{"formula": "In3Ga4P5As2", "sg": "#8", "case": "Vac_P^{0} center (site 3 of 5), 28-atom supercell, referenced to the pure elements", "xc": "PET-MAD-S 1.6 (machine-learned potential)", "formation energy [eV]": 2.6}
{"formula": "rhombohedral Al4C3", "sg": "#166", "case": "Al_i^{0} center, 49-atom supercell at +1.5% equibiaxial strain parallel to (0001), Al-rich growth conditions", "xc": "WC", "remark": "doubtful: it includes the strain energy of another functional's geometry", "formation energy [eV]": 3.9}
{"formula": "InMnO3", "sg": "P63/mmc", "case": "neutral In-on-Mn antisite, 30-atom cell, from the pure elements", "xc": "PBEsol", "remark": "not the ground state", "formation energy [eV]": 0.8}
{"formula": "Cr2CoNiSb2", "sg": "#160", "case": "Co_Cr^{0} center (next to 1 Co and 3 Ni), 24-atom supercell, referenced to the pure elements", "xc": "PBEsol", "formation energy [eV]": 0.3}
{"formula": "KInSn", "sg": "F-43m", "case": "neutral Sn vacancy, 24-atom cell, from the pure elements", "xc": "optB88-vdW", "remark": "doubtful: it includes the strain energy of another functional's geometry", "formation energy [eV]": 0.1}
{"formula": "ordered In0.25Al0.75N", "sg": "#6", "case": "Al_In^{0} center, 32-atom supercell, referenced to the pure elements", "xc": "PET-OMat-S (machine-learned potential)", "formation energy [eV]": -3.4}
{"formula": "AgBiS2", "sg": "#166", "case": "Ag_i^{0} center, 28-atom supercell, referenced to the pure elements", "xc": "PET-OMat-S (machine-learned potential)", "formation energy [eV]": 1.2}
{"formula": "Ga2BP3", "sg": "#9", "case": "B_Ga^{0} center (site 1 of 2), 36-atom supercell, referenced to the pure elements", "xc": "LDA", "formation energy [eV]": 1.0}
{"formula": "BeCdZn2S4", "sg": "#156", "case": "Zn_Cd^{0} center, 32-atom supercell, referenced to the pure elements", "xc": "SevenNet-l3i5 (machine-learned potential)", "formation energy [eV]": -0.6}
{"formula": "rutile SnO2", "case": "O_i^{0} center, 24-atom supercell, Sn-rich conditions", "xc": "PET-OMat-S+D3(BJ) (machine-learned potential)", "formation energy [eV]": 4.9}
{"formula": "BaZrO3", "sg": "#65", "case": "Vac_Ba^{0} center, +0.8% biaxial (110) strain, 30-atom supercell, elemental reference states", "xc": "PBE", "formation energy [eV]": 8.3}
{"formula": "rock-salt TiN", "case": "Vac_N^{0} center, 32-atom supercell, Ti-rich conditions", "xc": "PET-OMat-S (machine-learned potential)", "formation energy [eV]": -0.8}
{"formula": "Hf3Si3N8", "sg": "#146", "case": "Vac_N^{0} center (next to 2 Si), 28-atom supercell, referenced to the pure elements", "xc": "WC", "remark": "doubtful: it includes the strain energy of another functional's geometry", "formation energy [eV]": 3.7}
{"formula": "HfZrTi4N6", "sg": "#12", "case": "Hf_Ti^{0} center (site 1 of 2), 24-atom supercell, referenced to the pure elements", "xc": "LDA", "remark": "doubtful: it includes the strain energy of another functional's geometry", "formation energy [eV]": -0.3}
{"formula": "TiSi2TaC4", "sg": "#156", "case": "Vac_Ta^{0} center, 32-atom supercell, referenced to the pure elements", "xc": "SevenNet-0 (machine-learned potential)", "formation energy [eV]": 5.7}
{"formula": "WSTe", "sg": "#187", "case": "Vac_S^{0} center, -1.2% biaxial (0001) strain, 24-atom supercell, elemental reference states", "xc": "LDA", "remark": "doubtful: it includes the strain energy of another functional's geometry", "formation energy [eV]": 4.4}
{"formula": "TiSe", "sg": "#62", "case": "Se_i^{0} center, 32-atom supercell, Ti-rich conditions", "xc": "PBE", "formation energy [eV]": 6.0}
{"formula": "YB6", "sg": "#221", "case": "B_i^{0} center, 28-atom supercell, Y-rich conditions", "xc": "PBEsol", "formation energy [eV]": 3.9}
{"formula": "GaBPAs", "sg": "#160", "case": "B_P^{0} center, 28-atom supercell, referenced to the pure elements", "xc": "LDA", "remark": "doubtful: it includes the strain energy of another functional's geometry", "formation energy [eV]": 2.2}
{"formula": "TiCoNiSi6", "sg": "P3m1", "case": "neutral Ti vacancy, 36-atom cell, from the pure elements", "xc": "PBEsol", "formation energy [eV]": 3.0}
{"formula": "ordered Cd0.25Hg0.75Te", "sg": "#215", "case": "Vac_Te^{0} center, 32-atom supercell, referenced to the pure elements", "xc": "PET-OMat-S+D3(BJ) (machine-learned potential)", "formation energy [eV]": 1.8}
{"formula": "Pb2CdS2Se", "sg": "#164", "case": "Pb_i^{0} center, 24-atom supercell, referenced to the pure elements", "xc": "LAK", "remark": "doubtful: it includes the strain energy of another functional's geometry", "formation energy [eV]": 5.1}
{"formula": "In4Ga2P3As3", "sg": "#1", "case": "Vac_In^{0} center (site 1 of 4), 24-atom supercell, referenced to the pure elements", "xc": "r2SCAN", "remark": "doubtful", "formation energy [eV]": 4.1}
{"formula": "YAl2N3", "sg": "#164", "case": "Y_Al^{0} center, 24-atom supercell, referenced to the pure elements", "xc": "PBEsol", "remark": "doubtful: it includes the strain energy of another functional's geometry", "formation energy [eV]": -0.2}